Sc3MgCo2 in P4/mmm was studied in r2SCAN meta-GGA, where its shear elastic modulus equals 51 GPa and its Young's modulus E equals 123 GPa. Within r²SCAN+rVV10, Hf2 Sc1 Sn1 in Cmcm is found to have a shear elastic modulus of 52 GPa and a Young's modulus E of 134 GPa. Hf3 O10 Sr4 in I4/mmm was studied in r²SCAN+rVV10, where its shear elastic modulus equals 93 GPa and its Young's modulus E equals 233 GPa. Within r2SCAN meta-GGA, Al8 C7 Hf1 in R$\bar{3}$m is found to have a shear elastic modulus of 135 GPa and a Young's modulus E of 324 GPa.